A sheet of SbAsN2 (+1.5% biaxial strain in its plane) was studied in DFT-PBE, where its ionization potential equals 4.86 eV.